Simulation summary

When tetragonal Zr2As (I4/mmm) (+1% [001] uniaxial strain) is calculated with HSE06 hybrid DFT, the volume is 20 Å³ per atom. When orthorhombic InAl2P3 (Imm2) (under biaxial strain of +2.4% in the (001) plane) is calculated with r2SCAN meta-GGA, the energy relative to the unstrained cell is 9.341 meV/atom and the mean in-plane stress, positive in tension is 2.774 GPa.